First-principles data

Formula	Case	Functional	Remark	Result
amorphous In-Zn oxide (In:Zn = 1:3)	O atom (bonded to 4 Zn; 2.47 Å from the defect) at an O vacancy holding one H (charge -1; as H on metal; the missing O was bonded to 2 In and 1 Zn; nearest metals Zn at 1.9 Å, In at 2.1 Å, In at 2.2 Å, Zn at 2.6 Å and Zn at 2.9 Å)	LAK on r²SCAN geometries	such values missed their lab check; a learned potential made the glass; it may ionize in a larger cell; metals trap two of the electrons, and in HSE06 such forms are almost never as stable as charge +1; the sign means little, as η is near 1	C_Q (e²qQ/h) of ¹⁷O 2.42 MHz
clean InSb(110)	reaction CBr4(g) → CBr3* + Br* (dissociative adsorption; CBr3 goes to the Sb atom and Br to the In atom) at two bonded surface atoms (bare In and bare Sb), 1.80 nm² cell	r²SCAN+rVV10	-	change in zero-point energy on adsorption, before reaction 0.00 eV; change in the product's energy relative to the separated reactants on including ZPE 0.00 eV
a-SiO₂ at a surface coverage of 4.1 OH/nm²	reaction O-H* + O-Al(acac)2* → (O)2Al(acac)* + Hacac (later ligand exchange; following O-H* + Al(acac)3 → O-Al(acac)2* + Hacac; the grafted Al is bonded to one O of the surface), 1.45 nm² surface cell	r²SCAN+rVV10	may be largely strain; one patch of a glass that a learned potential made	change in zero-point energy on reaction to the separated products -0.01 eV
amorphous oxide with a metal composition of In:Ga:Zn = 1:3:6	O atom (bonded to 1 In, 1 Ga and 1 Zn at 1.84 to 2.12 Å) (the higher in coupling of 2 such), defect-free, melt-quenched sample 5	r²SCAN with semicore states	such values missed their lab check; a learned potential made the glass	C_Q (e²qQ/h) of ¹⁷O 5.25 MHz